| crystal | space group | case | method | result |
|---|---|---|---|---|
| Y3Pd5 | Cmcm, orthorhombic | (111) surface, top layer Pd, then YPd | DFT-r2SCAN | average surface stress (f_xx + f_yy)/2 (positive in tension) 1.9 N/m |
| Sr3Mg2Cu2As4 | P-3m1, trigonal | V_Sr center, Wyckoff position 2c at (0, 0, 0.27), growth conditions giving the defect its lowest formation energy | r2SCAN with HSE06 band edges | defect formation energy ΔH_D,q (q = 0, E_F = E_V) 1.54 eV; defect formation energy ΔH_D,q (q = -1, E_F = E_V) 1.55 eV; defect formation energy ΔH_D,q (q = -2, E_F = E_V) 1.62 eV |
| MgZnO2 | Pmc21, orthorhombic | - | DFT-r2SCAN | formation energy relative to the convex hull 51 meV per atom; E_coh 4.47 eV per atom; calculated density 4.28 g cm⁻³ |
| Bi3O2Se3 | I4/mmm, tetragonal | (100) surface, top layer Bi3O2Se3, then Bi3O2Se3, from the bulk band edges | r2SCAN+rVV10 | CBM depth below vacuum 4.03 eV |
| Sr2Pt3AuGa4 | P-4m2, tetragonal | (112) surface, top layer PtGa, then Sr2PtAuGa2 | DFT-r2SCAN | average surface stress (f_xx + f_yy)/2 (positive in tension) 0.6 N/m |
| Cs2ZrF6 | P-3m1, trigonal | H_i center, in the growth limit that most favours this defect | r2SCAN with HSE06 band edges | formation energy ΔE_f with the Fermi level at the center of the bandgap 0.71 eV |
| Mg3Ru2 | P4132 | (111) surface, ending in 3 Ru over Ru and, on the other side, ending in 3 Mg over 3 Mg and 3 Mg | DFT-r2SCAN | mean specific surface energy 1.60 J m⁻²; tensile surface stress averaged over both faces and all in-plane directions 1.2 N/m |
| CaNiP2O7 | P-1 | (100) surface, ending in O over O and O, from the bulk band edges | DFT-HSE06 | ionization potential 8.12 eV |